DFT results

compound	space group	system	method	remark	result
tetragonal Sc<sub>4</sub>AgCd<sub>3</sub>	P4/mmm, tetragonal	-	Meep, on r2SCAN	-	wire-grid extinction ratio (ER) at λ = 248 nm 32.1 dB; transmission of the wire grid at 248 nm 44 %
Fe11Co5	P4/mmm	-	Meep, on r2SCAN	-	wire-grid extinction ratio (ER) at λ = 248 nm 21.1 dB; transmission of the wire grid at 248 nm 51 %
cubic ScHf<sub>3</sub>N<sub>4</sub>	Pm-3m, cubic	-	Meep, on r2SCAN	-	wire-grid extinction ratio (ER) at λ = 248 nm 16.3 dB; transmission of the wire grid at 248 nm 58 %
tetragonal La<sub>4</sub>ZrN<sub>5</sub>	I4, tetragonal	gap: HSE06, wavelength: 248, period: 100, width: 30, height: 150	Meep, on PBEsol	-	wire-grid extinction ratio (ER) at λ = 248 nm 40.3 dB; transmission of the wire grid at 248 nm 43 %
orthorhombic Sc<sub>4</sub>Sb<sub>3</sub>S	Cmmm, orthorhombic	gap: HSE06, wavelength: 248, period: 100, width: 30, height: 150	an index that was given by hand	with an index that was given by hand	wire-grid extinction ratio (ER) at λ = 248 nm 24.5 dB; transmission of the wire grid at 248 nm 48 %; film refractive index at 248 nm 1.55; imaginary refractive index k of the film at 248 nm 2.47
LiSn4Se8	F-43m	-	Meep, on r2SCAN	-	wire-grid extinction ratio (ER) at λ = 248 nm 43.1 dB; transmission of the wire grid at 248 nm 38 %
monoclinic K<sub>2</sub>CrO<sub>3</sub>	C2/c, monoclinic	-	Meep, on r2SCAN+U with the gap of HSE06	-	wire-grid extinction ratio (ER) at λ = 248 nm 2.1 dB; transmission of the wire grid at 248 nm 91 %
cubic WPd<sub>12</sub>	Im-3, cubic	-	Meep, on r2SCAN	-	wire-grid extinction ratio (ER) at λ = 248 nm 20.9 dB; transmission of the wire grid at 248 nm 46 %
angelellite (Fe4O3(AsO4)2)	P-1	-	Meep, on r2SCAN+U with the gap of HSE06	-	wire-grid extinction ratio (ER) at λ = 248 nm 20.5 dB; transmission of the wire grid at 248 nm 53 %
hexagonal FeInO<sub>3</sub>	P6<sub>3</sub>/mmc, hexagonal	-	Meep, on r2SCAN+U with the gap of HSE06	-	wire-grid extinction ratio (ER) at λ = 248 nm 17.4 dB; transmission of the wire grid at 248 nm 56 %
AlHf4N3	P63/mmc	-	Meep, on r2SCAN	-	wire-grid extinction ratio (ER) at λ = 248 nm 19.8 dB; transmission of the wire grid at 248 nm 46 %
Li5Cu2Ni3O10	P-1	-	Meep, on r2SCAN with the gap of HSE06	-	wire-grid extinction ratio (ER) at λ = 248 nm 19.8 dB; transmission of the wire grid at 248 nm 43 %
triclinic Ti<sub>6</sub>VO<sub>12</sub>	P1, triclinic	-	Meep, on r2SCAN+U with the gap of HSE06	-	wire-grid extinction ratio (ER) at λ = 248 nm 15.0 dB; transmission of the wire grid at 248 nm 58 %
monoclinic Na<sub>3</sub>CuFe<sub>2</sub>O<sub>6</sub>	C2/m, monoclinic	-	Meep, on r2SCAN+U with the gap of HSE06	-	wire-grid extinction ratio (ER) at λ = 248 nm 9.0 dB; transmission of the wire grid at 248 nm 64 %
orthorhombic Ti<sub>3</sub>GeN	Cmcm, orthorhombic	-	Meep, on r2SCAN	-	wire-grid extinction ratio (ER) at λ = 248 nm 35.9 dB; transmission of the wire grid at 248 nm 43 %
orthorhombic GdV<sub>2</sub>O<sub>4</sub>	Fddd, orthorhombic	-	Meep, on r2SCAN+U with the gap of HSE06	-	wire-grid extinction ratio (ER) at λ = 248 nm 9.1 dB; transmission of the wire grid at 248 nm 70 %